First-principles data

r²SCAN gives rhombohedral Lu3Te2SeH3 (R32, no. 155) an aggregate shear-wave velocity V_S of 2.545 km/s and an elastic-constant Debye temperature T_D of 322.4 K. r2SCAN+rVV10 predicts that Sb at the Pb position (site 3 of 3) in trigonal Pb3Hf2SnO9 (P3m1, no. 156) (1 of 9 replaced) has a calculated largest spacing between adjacent energy levels near the Fermi level of 3.405 eV and a calculated gap between the highest occupied and lowest unoccupied levels of 0.000 eV.